Compound; Space group; Theory; Result
La3GdO4Cl4; Pmm2; r2SCAN shifted to the HSE06 gap; "refractive index at long wavelengths 1.96; electronic permittivity 3.86; refractive index at 589 nm 2.00; birefringence at long wavelengths 0.032; birefringence at 589 nm 0.034; Abbe number 45"
Zr3Ir2PtZn3; P-62m; r2SCAN meta-GGA; states at the Fermi level 0.68 per eV per atom
GaIn₅La₂; Amm2; r2SCAN meta-GGA; "permittivity at 633 nm (ε1) -15; permittivity at 633 nm (ε2) 26"
Sn₃MnV₁₂; Pmmm; r2SCAN meta-GGA; "electrons per atom (filled shells, V 3d) 4.0; band centre from the Fermi level (filled shells, V 3d) -1.54 eV; electrons per atom (filled shells, Mn 3d) 5.7; band centre from the Fermi level (filled shells, Mn 3d) -2.48 eV; electrons per atom (filled shells, Sn 5s) 1.3; band centre from the Fermi level (filled shells, Sn 5s) -8.66 eV"
VAuSrTe₃; P2₁/m; r2SCAN+rVV10; "mean Bader charge (Sr) 1.46 e; mean Bader charge (Au) -0.34 e; mean Bader charge (V) 1.17 e; mean Bader charge (Te) -0.76 e"
Pt₅Pd₂Ni; I4/mmm; r2SCAN meta-GGA; "nearest neighbours (Ni–Pt) 2.71 Å; nearest neighbours (Pt–Pt) 2.71 Å; nearest neighbours (Pd–Pd) 2.75 Å"
NaCl-type GdN; -; r2SCAN meta-GGA; "interband ε2 (0.5 eV) 6.9; interband ε2 (0.75 eV) 6.7; interband ε2 (1 eV) 5.6; interband ε2 (1.25 eV) 4.9; interband ε2 (1.5 eV) 5.6; interband ε2 (2 eV) 5.5"
ScLaSi₄; Pbam; r2SCAN meta-GGA; volume 19.5 Å³/atom
La2PdPt4Si3; P-4m2; r2SCAN meta-GGA; volume 18.7 Å³/atom
Zn₄Y₃Si₄; Immm; r2SCAN meta-GGA; resistivity times mean free path along worst axis 26.6 ×10⁻¹⁶ Ω m²
Sn₂PtLa₆; P6̄2m; r2SCAN meta-GGA; "states at the Fermi level per eV per atom of its element (La 5d) 0.97; states at the Fermi level per eV per atom of its element (La 4f) 0.097; states at the Fermi level per eV per atom of its element (Pt 5d) 0.14; states at the Fermi level per eV per atom of its element (Sn 5s) 0.018; states at the Fermi level per eV per atom of its element (Sn 5p) 0.28"
Hf4AlBi2; I4/mcm; r2SCAN meta-GGA; "field gradient Vzz (Hf) 9.47 ×10²¹ V/m²; field gradient's asymmetry (Hf) 0.25; quadrupole coupling size (Hf) 772 MHz; highest NQR line (Hf) 164 MHz; field gradient Vzz (Al) 1.35 ×10²¹ V/m²; field gradient's asymmetry (Al) 0.00"